1. Mn2WO7 in No. 2: r2SCAN+U+rVV10 maximum on-site magnetic moment 2.56 Bohr magnetons, saturation magnetisation μ_0M_s 0.00 T, E(lowest non-FM order) − E(FM) -11 meV per magnetic atom
2. LiCaFeF6 in No. 163: r2SCAN+U (remark: the magnetic order is undecided) maximum on-site magnetic moment 4.10 Bohr magnetons, saturation magnetisation μ_0M_s 0.00 T, E(lowest non-FM order) − E(FM) 0.0 meV per magnetic atom
3. GdCo in No. 141: DFT (r2SCAN) maximum on-site magnetic moment 7.17 Bohr magnetons, saturation magnetisation μ_0M_s 0.00 T, unsigned degree of spin polarisation at E_F 0.00 %, E(lowest non-FM order) − E(FM) -112 meV per magnetic atom
4. marcasite-type CoSe2: r2SCAN+rVV10 maximum on-site magnetic moment 1.11 Bohr magnetons, saturation magnetisation μ_0M_s 0.23 T, unsigned degree of spin polarisation at E_F 100 %, E(lowest non-FM order) − E(FM) 69.8 meV per magnetic atom
5. CoSbO3 in No. 29: r2SCAN+U+rVV10 maximum on-site magnetic moment 2.56 Bohr magnetons, saturation magnetisation μ_0M_s 0.00 T, E(lowest non-FM order) − E(FM) -12 meV per magnetic atom
6. Ba4LaNi3O12 in R-3m: DFT (r2SCAN) maximum on-site magnetic moment 0.09 Bohr magnetons, saturation magnetisation μ_0M_s 0.04 T, unsigned degree of spin polarisation at E_F 95 %, E(lowest non-FM order) − E(FM) 10 meV per magnetic atom
7. Ti4Cr2AlSn in No. 122: DFT (r2SCAN) maximum on-site magnetic moment 3.24 Bohr magnetons, saturation magnetisation μ_0M_s 0.08 T, unsigned degree of spin polarisation at E_F 78 %
8. FeTaO4 in C2/m: r2SCAN+U+rVV10 maximum on-site magnetic moment 3.91 Bohr magnetons, saturation magnetisation μ_0M_s 0.00 T, E(lowest non-FM order) − E(FM) -81 meV per magnetic atom [measured: FeTaO4 (P42/mnm): ordered moment = 2.96 μB (for Fe, 77 K)]
9. Cs2Mn2SnGeF6 in No. 20: r2SCANh maximum on-site magnetic moment 4.24 Bohr magnetons, saturation magnetisation μ_0M_s 0.00 T, E(lowest non-FM order) − E(FM) -16 meV per magnetic atom
10. ZrFe2Si2 in No. 139: DFT (r2SCAN) maximum on-site magnetic moment 2.56 Bohr magnetons, saturation magnetisation μ_0M_s 0.00 T, unsigned degree of spin polarisation at E_F 0.00 %, E(lowest non-FM order) − E(FM) -14 meV per magnetic atom
11. MgTiNb2 in No. 164: DFT (r2SCAN) (remark: the magnetic order is undecided) maximum on-site magnetic moment 1.16 Bohr magnetons, saturation magnetisation μ_0M_s 0.00 T, unsigned degree of spin polarisation at E_F 0.00 %
12. YCoHfN3 in C2/m: DFT (r2SCAN) maximum on-site magnetic moment 2.12 Bohr magnetons, saturation magnetisation μ_0M_s 0.00 T, E(lowest non-FM order) − E(FM) -67.5 meV per magnetic atom
13. Mo19O48 in P2: r2SCAN+U (remark: the magnetic order is undecided) maximum on-site magnetic moment 1.61 Bohr magnetons, saturation magnetisation μ_0M_s 0.02 T, E(lowest non-FM order) − E(FM) -16 meV per magnetic atom
14. Ru3P4 in No. 31: r2SCAN+rVV10 maximum on-site magnetic moment 0.24 Bohr magnetons, saturation magnetisation μ_0M_s 0.01 T, unsigned degree of spin polarisation at E_F 1 %
15. KCo3Ru4O12 in No. 204: DFT (r2SCAN) maximum on-site magnetic moment 1.85 Bohr magnetons, saturation magnetisation μ_0M_s 0.00 T, unsigned degree of spin polarisation at E_F 100 %, E(lowest non-FM order) − E(FM) -84 meV per magnetic atom
16. Ru2VO6 in No. 14: r2SCAN+U maximum on-site magnetic moment 0.70 Bohr magnetons, saturation magnetisation μ_0M_s 0.00 T, unsigned degree of spin polarisation at E_F 0.00 %, E(lowest non-FM order) − E(FM) -115 meV per magnetic atom